Simulation summary

Crystal	Space group	System	Functional	Remark	Result
Pd<sub>8</sub>Cd<sub>5</sub>Au<sub>3</sub>Bi<sub>2</sub>	No. 8	-	PBEsol	-	calculated band gap 0.00 eV
V2Al3	P4/m	(100) surface, 9.0 Å film	r2SCAN+rVV10	-	workfunction 3.96 eV
strontium cobalt tungstate (Sr₂CoWO₆)	I4/m, No. 87	(100) face, 5.5 Å slab	r2SCAN	not the ground state	maximum site-projected spin moment 2.376 Bohr magnetons
(001) clinopyroxene CaZnGe<sub>2</sub>O<sub>6</sub> surface	No. 15	t<sub>film</sub> = 5.2 Å	LDA	-	calculated band gap 2.14 eV